Calculations on the reaction cyclo[C(CH2CH3)CHCH(O)CHCH]* + O* → cyclo[C(CHCH3)CHCH(O)CHCH]* + OH* on Ru(10-11) with rev-vdW-DF2 yield a TS C···H distance (bond cleavage) of 1.43 Å, a forming H-O bond distance at the TS of 1.29 Å, a magnitude of the imaginary frequency at the transition state in the rigid-slab approximation of 1450 1/cm, a net atomic Bader charges summed over the adsorbate in the transition state of -1.62 e and a ΔZPE‡ (forward) of -0.13 eV. With rev-vdW-DF2, we obtain for the loss of one H atom from adsorbed HCOOH to the Mo(110) surface, leaving COOH* and H*, at a CH2CHCH2 precoverage of 2.7 per nm² (A = 1.12 nm²) a TS C···H distance (bond cleavage) of 1.41 Å, a magnitude of the imaginary frequency at the transition state in the rigid-slab approximation of 518 1/cm, a net atomic Bader charges summed over the adsorbate in the transition state of -1.04 e and a ΔZPE‡ (forward) of -0.13 eV. With rev-vdW-DF2, we obtain for the decomposition of surface-bound CH3C(CH)CH3 to surface-bound CH3C(C)CH3 and hydrogen adatom on Ir(111) a TS C···H distance (bond cleavage) of 1.40 Å, a magnitude of the imaginary frequency at the transition state in the rigid-slab approximation of 496 1/cm, a net atomic Bader charges summed over the adsorbate in the transition state of -0.21 e and a ΔZPE‡ (forward) of -0.10 eV. With rev-vdW-DF2, we obtain for the surface step CH2CCHC* + O* → CHCCHC* + OH* on the (111) face of rhodium a TS C···H distance (bond cleavage) of 1.39 Å, a forming H-O bond distance at the TS of 1.29 Å, a magnitude of the imaginary frequency at the transition state in the rigid-slab approximation of 1657 1/cm, a net atomic Bader charges summed over the adsorbate in the transition state of -1.08 e and a ΔZPE‡ (forward) of -0.17 eV. Calculations on the reaction CH3C(N)NCH2O* → CH3C(N)NCHO* + H* on Cu(111) with rev-vdW-DF2 yield a TS C···H distance (bond cleavage) of 1.55 Å, a magnitude of the imaginary frequency at the transition state in the rigid-slab approximation of 921 1/cm, a net atomic Bader charges summed over the adsorbate in the transition state of -1.33 e and a ΔZPE‡ (forward) of -0.17 eV.